Calculated properties

At the r2SCAN+rVV10, against HSE06's band edges level, interstitial H in Cd1 Hg4 Se5 (space group I$\bar{4}$m2) shows a formation energy of interstitial H⁺ at the valence-band top of 0.62 eV.
At the r²SCAN level, InBO2 (space group R-3c) shows a volume of 16.2 Å³/atom.
According to r2SCAN+U, sodium cuprate(III) (space group Pnnm) has a calculated band gap of 1.52 eV.
At the r²SCAN level, Ag1 N1 Ti2 (space group P$\bar{3}$m1) shows a formation energy of -1.03 eV/atom.
According to r²SCAN, Lu1 Mn1 O4 V1 (space group P4$_1$22) has a calculated band gap of 0.68 eV.
According to r²SCAN, the wurtzite beryllium telluride (10$\bar{1}$0) surface (against: CdTe) has a semilocal ionisation energy of 5.33 eV and a semilocal electron affinity of 2.77 eV.
According to r²SCAN, the Ag2 Rb1 Te2 (001) surface (space group I4/mmm) (slab: large) has an adsorption energy of COOH by r2SCAN of -0.51 eV, an adsorption energy of HCOO by r2SCAN of -0.74 eV and an adsorption energy of COOH less that of HCOO by r2SCAN of 0.23 eV.
According to r2SCAN+rVV10, Ag1 F1 H1 I1 (space group Cmc2$_1$) has a volume of 20.4 Å³/atom.
At the r²SCAN level, the Cu2 O7 Th1 Ti2 (100) surface (space group Cmcm) shows an ionization potential of 5.09 eV.
According to HSE06, Ge4 Mg1 Se5 (space group R$\bar{3}$m) has a calculated least direct gap of 0.55 eV and a calculated band gap with spin-orbit coupling of 0.52 eV.
At the HSE06 level, Ge2(CN2)3 (space group R-3c) shows a magnetic moment of 0.00 μB/atom.
According to r2SCAN+U, Al1 O32 W8 Y7 (space group P1) has a shear modulus of 72 GPa and a Young's modulus of 187 GPa.
According to r2SCAN+rVV10, Al4 Ga1 N5 (space group P6$_3$mc) has a density of 3.89 g/cm³, an energy above competing phases of 5 meV/atom and a cohesive energy of 5.68 eV/atom.
According to r2SCAN+rVV10, Ga3 Pb1 Te4 (space group C2/m) has a bulk modulus of 24 GPa.
According to r²SCAN, Al2 C1 S1 (space group Pna2$_1$) has a volume of 15.2 Å³/atom.
At the a hydrogen-like model (on r2SCAN+rVV10's band mass) level, a vacant I site in Al2 I3 Li4 Sb1 Te2 (space group P$\bar{4}$m2) (remark: a hydrogen-like estimate) shows a defect's donor level by DD-RSH-CAM, below the conduction-band bottom of 0.11 eV and a distance of the anion vacancy's deepest level from a band edge, by DD-RSH-CAM of 0.11 eV.
According to r²SCAN, O2 Tl2 Zn1 (space group Ibam) has a density of 8.70 g/cm³, an energy above competing phases of 190 meV/atom and a cohesive energy of 3.13 eV/atom.
At the r²SCAN level, the Co1 Fe3 Sc2 (10$\bar{1}$2) surface (space group P6$_3$/mmc) shows a surface energy of 2.15 J/m2.
According to HSE06, InAlCl4 (space group P212121) has a calculated least direct gap of 4.84 eV and a calculated band gap with spin-orbit coupling of 4.78 eV.
At the DD-r2SCANH with spin-orbit coupling level, Mg23ZnSb4As4N8 (space group Amm2) shows a calculated band gap of 1.71 eV.
According to r2SCAN+rVV10, Al1 In1 Pd4 (space group Pmn2$_1$) has a shear modulus of 46 GPa and a Young's modulus of 126 GPa.
At the r²SCAN level, interstitial C in Ir1 Pt4 (space group R$\bar{3}$m) shows a binding energy of one added C atom of -1.67 eV, a volume that one added C atom takes up of 11.0 Å³ and a change of the cell's net moment with one C atom added of 0.00 μB.
According to r²SCAN, B13 C3 N12 (space group P$\bar{3}$m1) has a calculated band gap of 0.66 eV.
At the r2SCAN+rVV10 level, the Pd1 Pt1 Sb2 Se2 (110) surface (space group Pca2$_1$) shows a work function of 4.96 eV.
According to HSE06, Ga2 In4 O9 (space group C2/m) has a formation energy of -1.71 eV/atom.
According to r²SCAN, the L10 PtCd (201) surface has a work function of 4.35 eV.
According to r2SCAN+rVV10, In2AlAs3 (space group Cc) has a calculated band gap of 0.92 eV.
According to DD-RSH-CAM with spin-orbit coupling, Rb2 Sn1 Te5 (space group I4/mcm) has a calculated excess of the least direct gap over the band gap by DD-RSH-CAM of 0.03 eV.
At the r²SCAN level, N4 Y1 Zr4 (space group I4/m) shows a shear modulus of 127 GPa and a Young's modulus of 313 GPa.
At the r2SCAN+rVV10, against HSE06's band edges level, interstitial H in Se1 Te1 Tl1 Y1 (space group P2$_1$/m) shows a defect's deepest level, from the nearer band edge of 0.40 eV, a defect's donor level, below the conduction-band bottom of 1.33 eV, a defect's acceptor level, above the valence-band top of 0.40 eV and a formation energy of interstitial H⁺ at the valence-band top of 1.47 eV.
At the HSE06 level, C3 Y4 (space group I$\bar{4}$3d) shows a calculated least direct gap of 1.08 eV and a calculated band gap with spin-orbit coupling of 1.07 eV.
At the a learned potential, on slabs that it relaxed and DFT didn't level, Fe2 In1 Ni1 Te3 (space group C2/m) shows a mean surface energy of the equilibrium shape, from slabs that a learned potential relaxed and DFT didn't of 0.41 J/m², a share of the equilibrium shape on its main form of face, from slabs that a learned potential relaxed and DFT didn't of 48 %, a flatness of the equilibrium shape, from slabs that a learned potential relaxed and DFT didn't of 1.01, an elongation of the equilibrium shape, from slabs that a learned potential relaxed and DFT didn't of 2.03 and a sphericity of the equilibrium shape, from slabs that a learned potential relaxed and DFT didn't of 0.86.